Computed values

According to PBE, Au2SiP2 in Cmcm has a density of states within about 0.2 eV of the Fermi level of 0.331 states/eV per atom.
According to PET-OMat-S (machine-learned potential), Ga4AlNP4 in R3m has an elastic constant C44 of 43.16 GPa, a Poisson's ratio (Hill average) of 0.266, a Vickers hardness (empirical estimate) of 7.070 GPa, a longitudinal speed of sound in a polycrystal of 6.111 km/s, a transverse speed of sound in a polycrystal of 3.450 km/s and an elastic Debye temperature of 430.2 K.
At the PET-OMAD-S (machine-learned potential) level, SnGeSi8 in R3m shows a bulk modulus of 78 GPa.
At the PBE level, Ag3Cu3Sn2 in Pm (+2% uniaxial strain along [001], other dimensions held) (remark: doubtful) shows an energy relative to the unstrained cell of 2.172 meV/atom.
At the r2SCAN level, Ag2Al3 in P-3m1 shows a volume of 17.6 Å³/atom.
According to PBE, GaAlAsSb in P3m1 (-1.5% biaxial strain in the (0001) plane, other dimensions held) has a mean distance to the nearest neighbour of 2.528 Å, a shortest distance from Sb to its first shell of neighbours of 2.614 Å and a longest distance from Sb to its first shell of neighbours of 2.673 Å.
According to PBEsol, NaLiAl2S4 in C222_1 has a hole mass (harmonic mean over directions) of 1.081 m_e, a shear modulus (Hill average) of 12.28 GPa, a Young's modulus (Hill average) of 33.02 GPa, a Poisson's ratio (Hill average) of 0.344 and a longitudinal speed of sound in a polycrystal of 5.045 km/s.
At the PBEsol level, Cr5B2Si in I4/mcm shows a density of states within about 0.4 eV of the Fermi level of 0.981 states/eV per atom.